Computed values

1. InGa2P2Sb (Imm2), Se substituting for P (next to 4 Ga), 1 in 10: LDA (remark: doubtful: it includes the strain energy of another functional's geometry) substitution energy 0.25 eV
2. hexagonal In2 Mn1 Ti6 (P-62m), zinc substituting for indium (Zn_In), 1 of 6 replaced: PBEsol substitution energy 0.47 eV
3. 4Ha-tantalum(IV) selenide, platinum substituting for tantalum (Pt_Ta) (site 1 of 3), 1 of 16 replaced: optB86b-vdW (remark: doubtful: it includes the strain energy of another functional's geometry) substitution energy 1.78 eV
4. fergusonite lutetium orthoniobate, strontium substituting for lutetium (Sr_Lu), 1 of 4 replaced: r²SCAN+D3(BJ) substitution energy 4.66 eV
5. monoclinic Hg1 Se3 Zn2 (Cc), gold substituting for mercury (Au_Hg), 1 of 6 replaced: HSE06 substitution energy 1.69 eV
6. trigonal Ni3 Pt1 Si5 (P3m1), indium substituting for silicon (In_Si) (site 5 of 5), 1 of 20 replaced: LDA (remark: doubtful: it includes the strain energy of another functional's geometry) substitution energy 1.50 eV
7. trigonal Hf2 N6 Ti3 Zr1 (P3m1), vanadium substituting for hafnium (site 2 of 2), 1 of 8 replaced: MACE-MPA-0 (machine-learned potential) substitution energy 1.64 eV
8. Ta10Ga6N (P-31m), Al substituting for Ga, 1 in 12: r²SCAN+SOC (remark: doubtful: it includes the strain energy of another functional's geometry) substitution energy 0.15 eV
9. trigonal Ge1 Se3 Sn1 (P-31m), antimony substituting for tin (Sb_Sn), 1 of 6 replaced: HSE06 (remark: doubtful: it includes the strain energy of another functional's geometry) substitution energy 0.13 eV
10. trigonal Rh1 Te2 Y6 (P31m), chlorine substituting for tellurium (Cl_Te), 1 of 6 replaced: PET-OMat-S (machine-learned potential) substitution energy 0.75 eV
11. SrRuO3 (I4/mcm), Ni substituting for Ru, 1 in 8: r²SCAN (remark: doubtful) substitution energy -0.50 eV
12. tetragonal In1 Mg2 Rh3 (P4/mmm), tin substituting for indium (Sn_In), 1 of 4 replaced: PET-OMat-S (machine-learned potential) substitution energy -0.46 eV
13. tetragonal tantalum monophosphide (TaP) (I4_1md), molybdenum substituting for tantalum (Mo_Ta), 1 of 18 replaced: HSE06 (remark: doubtful: it includes the strain energy of another functional's geometry) substitution energy 1.01 eV
14. La4Ga2Al (R-3m), Tl substituting for Ga, 1 in 8: HSE06 substitution energy 0.22 eV
15. orthorhombic Ga1 P1 Sr1 (Pnma), chlorine substituting for phosphorus (Cl_P), 1 of 8 replaced: HSE06 (remark: doubtful: it includes the strain energy of another functional's geometry) substitution energy -0.35 eV
16. zinc-blende magnesium selenide, nickel substituting for magnesium (Ni_Mg), 1 of 27 replaced: r²SCAN+rVV10 (remark: doubtful: the run may have ended in a false, metastable or unconverged electronic or spin state) substitution energy 3.43 eV